Computed values

DFT (r2SCAN) run on PdAs2 (C2/c) finished: formation enthalpy = -0.35 eV per atom
DFT (PBEsol) run on monoclinic lutetium selenide Lu₂Se₃ (C2/m) finished: formation enthalpy = -1.80 eV per atom